DFT results

VASP (LDA) predicts that garnet phosphor {Ca$_6$Tb$_6$}[Al$_4$Zr$_4$](Al$_{10}$Si$_2$)O$_{48}$ activated with cerium has a hν_em of 2.640 eV and a vibrational broadening at 300 K of 221 meV.